First-principles data

Q: What does HSE06 on r2SCAN geometries give for an In atom (bonded to 4 O; 3.47 Å from the defect) at an O vacancy holding one H (charge +1; as H on metal; the missing O was bonded to 1 In, 1 Ga and 1 Zn; nearest metals Zn at 1.9 Å, In at 2.1 Å, Ga at 2.7 Å, Zn at 3.4 Å and Zn at 3.4 Å) in amorphous InGaZnO4 of low density (5.53 g/cm³) (remark: such values missed their lab check, which had only other elements; a learned potential made the glass; includes a lasting rearrangement of the glass)?
A: The ¹¹⁵In NQCC (C_Q) is 315 MHz.